We ran PBE+rVV10L on a nanosheet of InGaSSe (bilayer, parallel stacking, Se over In) (remark: doubtful) and found that its ionization energy is 6.2 eV.

We ran HSE06 on a nanosheet of WSSe (remark: doubtful) and found that its ionization energy is 5.5 eV.

When a nanosheet of ZrSSe (bilayer, 180° twist, Se on top of Zr) is calculated with LDA, the ionization energy is 5.9 eV.